1. hexagonal NbNaO₂ (space group #194): r2SCANh calculated least direct gap 2.41 eV, calculated band gap with spin-orbit coupling 2.28 eV, density 5.69 g/cm³, energy above competing phases -96 meV/atom
2. tetragonal lithium beryllium silicate (space group #82): HSE06 hybrid DFT calculated least direct gap 8.49 eV
3. Chevrel-phase Mo₃MgSe₄ (space group #2): HSE06 hybrid DFT calculated least direct gap 2.05 eV
4. La3Au3Bi4 (space group I-43d): HSE06 hybrid DFT calculated least direct gap 0.79 eV, density 11.02 g/cm³, energy above competing phases -74 meV/atom